* Si3Ge (P-4m2) with Sb on 3.12% of the Ge sites (3.8×10²⁰ cm⁻³), ordered alloy, periodic array of neutral dopants, at the undoped r2SCAN lattice, no spin-orbit coupling: TASK on r²SCAN geometries (remark: the same calculation in HSE06 missed its lab check) calculated Eg(charged) − Eg(neutral) for the undoped host with as many extra electrons in jellium -0.014 eV
* Si (Fd-3m) with In on 1.56% of the Si sites (7.7×10²⁰ cm⁻³), periodic array of neutral dopants, at the undoped r2SCAN lattice, no spin-orbit coupling: r2SCAN (remark: the same calculation in HSE06 missed its lab check) calculated band gap change of the undoped host at the same hole concentration in a jellium background 0.016 eV, optical effective mass of the undoped host with the same number of holes in a jellium background 0.366 m0, unscreened intraband plasma energy ħω_p of the undoped host cell charged with an equal number of holes in jellium 1.71 eV
* bulk SiGe (F-43m) in which 3.7% of the germanium sites are occupied by aluminum (impurity density 8.7×10²⁰ cm⁻³), ordered alloy, periodic dopants in charge state q = 0, undoped lattice parameters from r2SCAN, w/o SOC: TASK on r²SCAN geometries (remark: the same calculation in HSE06 missed its lab check) calculated band gap change of the undoped host at the same hole concentration in a jellium background 0.021 eV, optical effective mass of the undoped host with the same number of holes in a jellium background 0.302 m0, unscreened intraband plasma energy ħω_p of the undoped host cell charged with an equal number of holes in jellium 1.99 eV
* 4H-SiC:Sb (P63mc, [Sb] = 1.0×10²¹ cm⁻³, 2.08% of Si sites), ordered neutral h-site dopants, 4 C neighbors, undoped-host lattice (r2SCAN), site sym. 3m, w/o SOC: r2SCAN (remark: the same calculation in HSE06 missed its lab check; another form is close in energy, and other methods may prefer it) calculated Eg(charged) − Eg(neutral) for the undoped host with as many extra electrons in jellium -0.009 eV, m*_opt (undoped host + jellium, same electron concentration) 0.429 m0, unscreened plasma energy ħω_p of the undoped host at the same electron density in jellium 1.80 eV
* c-Ge (Fd-3m) at a substitutional Al doping level of 8.1×10²⁰ cm⁻³ (atomic fraction 1.85%), regularly spaced neutral dopants, constrained to the pristine r2SCAN cell, no SO coupling, CBM assigned to the L point: LAK on r²SCAN geometries (remark: the same calculation in HSE06 missed its lab check) calculated band gap change of the undoped host at the same hole concentration in a jellium background 0.004 eV, upward shift of the absorption onset energy (pristine host, same hole density, uniform neutralising background) 0.663 eV, optical effective mass of the undoped host with the same number of holes in a jellium background 0.304 m0, unscreened intraband plasma energy ħω_p of the undoped host cell charged with an equal number of holes in jellium 1.92 eV
* InAs (F-43m) with Si on 1.56% of the As sites (2.8×10²⁰ cm⁻³), periodic array of neutral dopants, at the undoped r2SCAN+rVV10 lattice, no spin-orbit coupling: r2SCAN (remark: the same calculation in HSE06 missed its lab check) calculated band gap change of the undoped host at the same hole concentration in a jellium background 0.005 eV, upward shift of the absorption onset energy (pristine host, same hole density, uniform neutralising background) 0.252 eV, optical effective mass of the undoped host with the same number of holes in a jellium background 0.470 m0, unscreened intraband plasma energy ħω_p of the undoped host cell charged with an equal number of holes in jellium 0.903 eV
* 3C-SiC (F-43m) with As on 6.25% of the Si sites (3.0×10²¹ cm⁻³), periodic array of neutral dopants, at the undoped r2SCAN lattice, no spin-orbit coupling: TASK on r²SCAN geometries (remark: the same calculation in HSE06 missed its lab check) calculated Eg(charged) − Eg(neutral) for the undoped host with as many extra electrons in jellium -0.087 eV, m*_opt (undoped host + jellium, same electron concentration) 0.382 m0, unscreened plasma energy ħω_p of the undoped host at the same electron density in jellium 3.30 eV
* As-substituted 2H-MoSe2 (P63/mmc, 1% of Se replaced, N_As = 3.2×10²⁰ cm⁻³), periodically doped bulk layered solid, neutral dopants, cell held at the pristine r2SCAN+rVV10 size and shape, no spin-orbit interaction: LAK on r²SCAN+rVV10 geometries (remark: the same calculation in HSE06 missed its lab check) calculated band gap change of the undoped host at the same hole concentration in a jellium background 0.001 eV, optical effective mass of the undoped host with the same number of holes in a jellium background 0.945 m0, unscreened intraband plasma energy ħω_p of the undoped host cell charged with an equal number of holes in jellium 0.686 eV
* bulk InP (F-43m) in which 3.7% of the indium sites are occupied by magnesium (impurity density 7.3×10²⁰ cm⁻³), ordered neutral dopants, r2SCAN+rVV10 lattice parameters of the pristine host, spin-orbit coupling neglected: r2SCAN (remark: the same calculation in HSE06 missed its lab check) calculated band gap change of the undoped host at the same hole concentration in a jellium background 0.014 eV, upward shift of the absorption onset energy (pristine host, same hole density, uniform neutralising background) 0.373 eV, optical effective mass of the undoped host with the same number of holes in a jellium background 0.520 m0, unscreened intraband plasma energy ħω_p of the undoped host cell charged with an equal number of holes in jellium 1.39 eV
* bulk InAs (F-43m) in which 1.56% of the indium sites are occupied by tin (impurity density 2.8×10²⁰ cm⁻³), ordered neutral dopants, r2SCAN+rVV10 lattice parameters of the pristine host, spin-orbit coupling neglected: r2SCAN (remark: the same calculation in HSE06 missed its lab check) calculated Eg(charged) − Eg(neutral) for the undoped host with as many extra electrons in jellium -0.004 eV
* 2H-MoSe2 (P63/mmc) with Nb on 4.17% of the Mo sites (6.7×10²⁰ cm⁻³), bulk layered crystal, periodic array of neutral dopants, at the undoped r2SCAN+rVV10 lattice, no spin-orbit coupling: r²SCAN on r²SCAN+rVV10 geometries (remark: the same calculation in HSE06 missed its lab check) calculated band gap change of the undoped host at the same hole concentration in a jellium background 0.009 eV
* c-Ge (Fd-3m) at a substitutional Sb doping level of 8.1×10²⁰ cm⁻³ (atomic fraction 1.85%), regularly spaced neutral dopants, constrained to the pristine r2SCAN cell, no SO coupling, CBM assigned to the L point: HSE06 on r²SCAN geometries (remark: this method missed its lab check; the band edge that is followed isn't the host's outermost in this method) calculated Eg(charged) − Eg(neutral) for the undoped host with as many extra electrons in jellium -0.035 eV